First-principles data

Formula	Symmetry	Case	Method	Remark	Volume [Å³ per atom]
Zn0.857Pb0.143Se	F-43m	random alloy	r²SCAN	The cell didn't keep the structure that is given, since its atoms moved up to 1.3 Å from their sites, so its values are those of a distorted form	24.3